Calculated properties

- substitutional O at the Se site in a freestanding 2H-WSe2 monolayer under a tensile biaxial strain of 2%: r2SCAN+rVV10 preferred charge state when the Fermi level lies at the middle of the band gap 0.00 e
- a-InGaZnO4 (cooling rate 3 K/ps), O atom (of a hydroxyl; neighbours Ga at 1.85 Å (which has 4 O), Ga at 2.14 Å (5 O); H at 0.992 Å; 0.99 Å from the defect) at interstitial H (charge +1; as a hydroxyl; nearest metals Ga at 2.3 Å, Ga at 2.6 Å, In at 2.8 Å, In at 3.1 Å and In at 3.1 Å): DFT (r2SCAN) (remark: not checked against measurements; a learned potential made the glass; without the cell's charged background, about 0.2 eV higher per unit of positive charge; with the core hole its sign may differ) initial-state O 1s core-level binding energy shift relative to the O average in the defect-free film 0.79 eV, defect-induced initial-state shift in the O 1s binding energy of the same atom 1.06 eV
- wet-chemical oxidation of the Ge-Ge bond in a Ge(GeH3)2(OH)-GeH3 cluster representing germanium by aqueous PAA (peracetic acid), 3 extra explicit waters, c(etchant) = 1 mol/L, oxidation in one step: LC-ωPBE-D3(BJ)/SMD//B3LYP-D4 (remark: this method missed its lab check; the change with temperature is unreliable; B3LYP-D4 and ωB97M-V disagree, so the saddle may be misplaced; ωB97M-V's barriers for Ge and SiGe are far above those from measured etch rates) log10 of the Eyring rate constant per bond (s⁻¹) at 80 °C and 1 M etchant -11.9
- H interstitial near the amorphous HfO2/amorphous SiO2 interface, d = 0.4 Å from interface 2 into a-SiO2, bonding: 1 O (q = +1), 1 Si (q = -1): hybrid DFT (HSE06) (remark: one site in one model; a metastable level; the H stays a proton, with its electrons on the stack's own atoms; this method missed its lab check; includes rebonding) vertical charge transition level above the VBM of amorphous HfO2 (charge 0 → +1) 3.17 eV, Franck-Condon shift in the final state of the 0 → +1 charge transition 1.92 eV, ΔQ between the relaxed geometries of charge states +1 and 0 9.6 amu^½ Å
- Ru (0001), bare, tetrakis(dimethylamido)hafnium adsorbed on a full inhibitor layer of butanethiol (bound by BuSH → C4H9S* + ½ H2; 5.7 per nm²), lateral cell area: 1.57 nm²: transition-state theory on optB88-vdW//r2SCAN+rVV10 (remark: not checked against measurements; with estimated vibrations) decadic logarithm of the molecular desorption rate constant in s⁻¹ at 150 °C 11.4, decadic logarithm of the molecular desorption rate constant in s⁻¹ at 250 °C 12.9
- Pd2Al3 (P-3m1), single Pd self-diffusion hop by the vacancy mechanism, jump distance 4.22 Å, fractional displacement (1, 1, 0): DFT (r2SCAN) (remark: not checked against measurements; the jump passes through an intermediate minimum) migration barrier 2.40 eV
- fivefold-coordinated site on GaF3(01-12), reaction Ga* + 3 F* + HNMe2(g) → Ga vacancy + GaF2(NMe2)(g) + HF(g) at a top Ga atom (originally bonded to 5 F), lateral cell area of 2.01 nm²: rev-vdW-DF2//r2SCAN+rVV10 (remark: r2SCAN+rVV10 missed its lab check on which materials etch) overall reaction energy per removed atom 3.92 eV
- Cl atom loss from gaseous IrCl2 to form IrCl: B2GP-PLYP-D3(BJ)//ωB97X-D3(BJ) (remark: not checked against measurements) bond dissociation energy (BDE) at 0 K 3.90 eV